Simulation summary

Within rev-vdW-DF2, the reaction Sc(Me-amd)Cp2* → Sc(Me-amd)(Cp)* + (Cp)* on Al/Sc-terminated Al3Sc(111) precovered with 10.3 Sc per nm² (2.03 nm² cell, Me-amd: N,N'-dimethylacetamidinate) (remark: this method missed its lab check on clean surfaces' barriers; the path may rise further; only an estimate, as no saddle converged) is found to have a transition-state energy referenced to the vapour-phase reactant of -4.09 eV.

Within RPBE//rev-vdW-DF2, the reaction MoH2Cp2* → MoH2(cyclo[CCHCHCHCH])(Cp)* + H* on Mo(111) (remark: it probably has a faster way to split; only an estimate, as no saddle converged; further bonds break past the saddle) is found to have a transition-state energy referenced to the vapour-phase reactant of -1.62 eV.

the reaction Rh(EtCp)(chd)* → Rh(EtCp)* + chd* on Rh(111) precovered with 1.3 (EtCp) per nm² (1.57 nm² cell, chd: 1,3-cyclohexadiene) was studied in RPBE//rev-vdW-DF2 (remark: a lower path may have been missed; only an estimate, as no saddle converged), where its transition-state energy referenced to the vapour-phase reactant equals 4.60 eV.

Within rev-vdW-DF2, the reaction Co(EtCp)2* → Co(cyclo[C(CHCH3)CHCHCHCH])(EtCp)* + H* on Si-terminated CoSi2(111) precovered with 8.1 H per nm² (1.49 nm² cell) (remark: this method missed its lab check on clean surfaces' barriers; the layer has a lower arrangement that the search missed; any barrier to entering the layer is left out) is found to have a transition-state energy referenced to the vapour-phase reactant of -0.21 eV.

Within optB88-vdW//rev-vdW-DF2, the reaction Ru(Me-amd)2(CO)2* → Ru(CH3NC(CH3)NCH2)(Me-amd)(CO)2* + H* on Al-terminated RuAl(100) precovered with 22.3 Ru per nm² (1.61 nm² cell, Me-amd: N,N'-dimethylacetamidinate) (remark: the same calculation in rev-vdW-DF2 missed its lab check on clean surfaces' barriers; the search may have missed a lower arrangement of the layer) is found to have a transition-state energy referenced to the vapour-phase reactant of -6.00 eV.

the reaction Ir(EtCp)(CO)2* → Ir(EtCp)(CO)* + CO* on Ir(111) precovered with 5.6 CO per nm² (1.61 nm² cell) was studied in rev-vdW-DF2 (remark: this method missed its lab check on clean surfaces' barriers; any barrier to entering the layer is left out), where its transition-state energy referenced to the vapour-phase reactant equals -2.62 eV.

the reaction Ti(CH3)Cl3* → Ti(CH2)Cl3* + H* on Al-terminated γ-TiAl(110) precovered with 17.5 Al per nm² (1.37 nm² cell) was studied in r2SCAN+rVV10//rev-vdW-DF2 (remark: the same calculation in rev-vdW-DF2 missed its lab check on clean surfaces' barriers; DFT didn't follow the whole path; the slab's lower magnetic state isn't used), where its transition-state energy referenced to the vapour-phase reactant equals 0.02 eV and its TS energy shift, covered minus clean surface, gas-referenced equals 1.05 eV.

the reaction HCOOH* → COOH* + H* on Ru(0001) precovered with 1.9 chd per nm² (1.59 nm² cell, chd: 1,3-cyclohexadiene) was studied in r2SCAN+rVV10//rev-vdW-DF2 (remark: the same calculation in rev-vdW-DF2 missed its lab check on clean surfaces' barriers; any barrier to entering the layer is left out), where its transition-state energy referenced to the vapour-phase reactant equals -0.70 eV.

Within rev-vdW-DF2, TaBr$_{5}$(ads) → TaBr$_{4}$(ads) + Br(ads) on Si-terminated TaSi$_{2}$(10$\bar{1}$2), N(CH$_{3}$)$_{2}$-precovered at 3.9 nm⁻² (1.53 nm² cell) (remark: this method missed its lab check on clean surfaces' barriers; the surface itself rearranges) is found to have a transition-state energy referenced to the vapour-phase reactant of -0.06 eV.

Within RPBE//rev-vdW-DF2, the reaction AlCpI2* → AlCpI* + I* on Al/Rh-terminated RhAl(110) is found to have a transition-state energy referenced to the vapour-phase reactant of -0.85 eV.

the reaction SiH3CH3* → CH3* + SiH3* on Pt(111) was studied in optB88-vdW//rev-vdW-DF2 (remark: the same calculation in rev-vdW-DF2 missed its lab check; it probably has a faster way to split; only an estimate, as no saddle converged; a reactant or product has no intact minimum), where its transition-state energy referenced to the vapour-phase reactant equals -0.25 eV.

the reaction IrCl(CO)3* → Ir(CO)3* + Cl* on Si-terminated IrSi(011) (axes b < a < c) precovered with 7.6 Cl per nm² (1.57 nm² cell) was studied in optB88-vdW//rev-vdW-DF2 (remark: the same calculation in rev-vdW-DF2 missed its lab check on clean surfaces' barriers; the barrier may be far too high, as the path may not begin at the reactant's lowest pose; the layer rearranges into a higher form than its reference, and a lower one may exist), where its transition-state energy referenced to the vapour-phase reactant equals 0.31 eV.